First-principles data

[r²SCAN+rVV10] manganese carbide Mn2C (Pnnm, #58): mean atomic volume = 10.4 Å3/atom